First-principles data

DFT-HSE06 predicts that TlAs3O8 (space group C2/c, monoclinic) (elements: metals) has a lowest formation energy of an AB + BA antisite defect pair of 3.92 eV.